Computed values

rVV10 run on Bi1 S1 Sb1 Te2 (Cm), -2% uniaxial strain along [010] finished: lowest optical-branch frequency at the BZ center (negative for an imaginary mode) = 32.23 cm^-1
hybrid DFT (HSE06) run on C2 Ga1 Hf4 P1 (P-6m2) finished: lowest optical-branch frequency at the BZ center (negative for an imaginary mode) = 71.40 cm^-1
hybrid DFT (HSE06) run on FrMnBr3 (P63/mmc) (remark: not the ground state) finished: volume per atom = 36 Å3/atom
PET-MAD-S 1.6 (machine-learned potential) run on Ag2 Ge1 Pb1 Sr1 (C2) finished: volume per atom = 25 Å3/atom
DFT-LDA run on Cl4 Ge1 (C2/c), at 3 GPa finished: calculated direct gap E_g,dir = 3.720 eV
DFT (PBEsol) run on S3 Se2 Te1 Zn6 (P31m) finished: calculated direct gap E_g,dir = 1.110 eV
hybrid DFT (HSE06) run on Nb5 Ni1 (Cmmm), +2% biaxial strain in the (001) plane finished: calculated band gap = 0.0 eV
r2SCAN+D3(BJ) run on Li1 Na1 Se1 (F-43m) finished: calculated band gap = 3.3 eV
DFT (r2SCAN) run on Mg1 Pd1 Pt1 Ti1 (F-43m) finished: formation enthalpy = -0.8 eV per atom
DFT (r2SCAN) run on Cl6 Mg1 V2 (C2/m) (remark: not the ground state) finished: magnetization M = 0.7 μB/atom
PBEsol+D3 run on ordered Ba0.5Sr0.5Te (R-3m), +1.5% uniaxial strain along [11-20] finished: energy difference ΔE with respect to the unstrained lattice = 0.992 meV atom⁻¹, axial stress under uniaxial loading (tensile positive) = 0.569 GPa
DFT (PBEsol) run on C4 Cd1 Hg1 N4 S4 (I-4), -1.5% uniaxial strain along [100] (remark: doubtful: the cell isn't fully relaxed) finished: energy difference ΔE with respect to the unstrained lattice = 0.254 meV atom⁻¹, axial stress under uniaxial loading (tensile positive) = -0.233 GPa
DFT (PBEsol) run on Cs1 H4 In1 (F-43m) finished: bulk modulus K = 8 GPa
PBEsol+D3(BJ) run on Ca1 Ga3 (Pm-3m) finished: formation enthalpy = -0.4 eV per atom
DFT (r2SCAN) run on R-phase BiFeO3, +1% biaxial strain in the (10-10) plane finished: lowest optical-branch frequency at the BZ center (negative for an imaginary mode) = 75.78 cm^-1
hybrid DFT (HSE06) run on Cs5 F2 H3 (C2/m) finished: calculated band gap = 3.9 eV